Calculated properties

Task: estimate the r²SCAN result for NaAcO2 [I41/amd, tetragonal].
Answer: average volume per atom 18 Å³/atom

Q: What does r²SCAN give for La3RhIrPdSn3 [P-6, hexagonal]?
A: The DOS at E_F is 0.56 per eV per atom.

Task: estimate the r²SCAN result for BaSc2(SeO3)4 [P-1, triclinic].
Answer: mean atoms-in-molecules (AIM) basin volume for Ba 25.8 Å³, mean atoms-in-molecules (AIM) basin volume for Sc 8.4 Å³, mean atoms-in-molecules (AIM) basin volume for Se 16.2 Å³ and mean atoms-in-molecules (AIM) basin volume for O 16.1 Å³

Task: estimate the r²SCAN result for Pr2SbO5F [P21/c].
Answer: shear modulus μ 64.9 GPa, Young's modulus E 171 GPa, Poisson's ratio (μ) 0.32, mass per unit volume 7.04 g/cm³, bulk modulus 153 GPa and universal elastic anisotropy index 0.51

Q: What does r²SCAN give for TiCrP [Pnma, orthorhombic]?
A: The DOS at E_F is 0.27 per eV per atom.

Q: What does r²SCAN give for Nb2Co2Al [P4/mbm, tetragonal]?
A: The incompressibility is 178 GPa.

Q: What does r2SCAN+rVV10 give for RbAuZrS3 [P21/m]?
A: The average volume per atom is 24 Å³/atom.

Q: What does r²SCAN give for Hf2TaZn [P4/mmm, tetragonal]?
A: The abs(C_Q) for Ta is 1513 MHz, the highest ν_NQR(Ta) is 324 MHz, the electric field gradient (EFG) V_zz at zinc nuclei is -0.07 ×10²¹ V/m², the electric field gradient asymmetry η at the zinc nucleus is 0.00, the abs(C_Q) for Zn is 0.195 MHz and the highest ν_NQR(Zn) is 0.058 MHz.

Task: estimate the r²SCAN result for V4GaAsN2 [P-6m2, hexagonal].
Answer: spectral width of the indefinite-permittivity range 0.00 eV and average interband dielectric loss factor ε″ over the 800–2500 nm band 45

Task: estimate the r²SCAN result for Ca2Ag3AlGe4 [P-4m2, tetragonal].
Answer: CIELAB lightness 72, CIELAB red-green coordinate a* 5, CIELAB b* -4 and CIELAB chroma C* 7

Task: estimate the r2SCAN+rVV10 result for C22H22CoN4O6 [P-1].
Answer: mean atoms-in-molecules (AIM) charge on N -1.08 e, mean atoms-in-molecules (AIM) charge on H 0.18 e, mean atoms-in-molecules (AIM) charge on Co 1.42 e, mean atoms-in-molecules (AIM) charge on C 0.30 e and mean atoms-in-molecules (AIM) charge on O -1.26 e

Task: estimate the r2SCAN+rVV10 result for β-mercury(II) sulfide.
Answer: interband ε_2 at 3 eV 7.1 and interband ε_2 at 5 eV 4.1

Q: What does r2SCAN+rVV10 give for KTlBeBr4 [P21/m, monoclinic]?
A: The mean atoms-in-molecules (AIM) charge on K is 0.85 e, the mean atoms-in-molecules (AIM) charge on Tl is 0.73 e, the mean atoms-in-molecules (AIM) charge on Be is 1.68 e and the mean atoms-in-molecules (AIM) charge on Br is -0.82 e.

Task: estimate the r²SCAN result for VW6Cr [Cmmm].
Answer: E_form 0.0 eV atom⁻¹

Task: estimate the r2SCAN+U result for Li2Mn3GaO8 [C2/m, monoclinic].
Answer: NN Mn–O separation 1.90 Å, NN Li–O separation 1.94 Å and NN Ga–O separation 1.98 Å

Task: estimate the r2SCAN+rVV10 result for Cs3YSc2Se6 [C2/m, monoclinic].
Answer: effective mass of electrons at an angle of 3° to the normal of the ab plane 0.68 mₑ and electron mass transverse to that direction 0.51 mₑ

Q: What does r²SCAN give for Li5AuO4 [C2/m]?
A: The DOS effective mass m_d* of the conduction band is 1.7 mₑ, the N_c at 300 K is 5.5e+19 per cm³, the splitting between the lowest and second-lowest conduction bands is 2.57 eV, the hole effective mass is 2.8 mₑ, the DOS effective mass m*_DOS (holes) is 3.0 mₑ and the effective DOS N_v (T = 300 K) is 1.3e+20 per cm³.

Q: What does r²SCAN give for La2Zn4Ga3Sn [P-4m2, tetragonal]?
A: The incompressibility is 76 GPa.

Q: What does r²SCAN give for Y3Cu7Al2 [R-3m, rhombohedral]?
A: The DOS at E_F is 0.61 per eV per atom.

Task: estimate the r2SCAN with spin–orbit coupling result for TlYBeF6 [P21/m, monoclinic].
Answer: E_g (r2SCAN+SOC) 5.58 eV

Q: What does r2SCAN+rVV10 give for PbH3SBr3 [Cm, monoclinic]?
A: The 4p-projected electron count per Br site in the occupied bands is 5.5 and the barycentre of the filled part of the Br 4p band referenced to the valence band edge E_v is -1.59 eV.

Task: estimate the r2SCAN+rVV10 result for Se2Br2 [Aea2].
Answer: mean atoms-in-molecules (AIM) basin volume for Se 26.0 Å³ and mean atoms-in-molecules (AIM) basin volume for Br 33.8 Å³

Task: estimate the r2SCAN+rVV10 shifted to the HSE06 gap result for Na3ScSb2Se6 [C2/m].
Answer: calculated absorption onset relative to the band gap 0.44 eV, optical absorption edge at 10 μm⁻¹ (direct transitions only) 2.21 eV, linear absorption coefficient (direct transitions, 589 nm) 0.097 per μm and ideal PCE at 0.5 μm absorber thickness (direct transitions only) 15.2 %

Task: estimate the r2SCAN+rVV10 result for C8H3Cl2FN2 [P21/c, monoclinic].
Answer: hole effective mass along the a axis 1.1 mₑ and effective mass of holes in the b direction 12 mₑ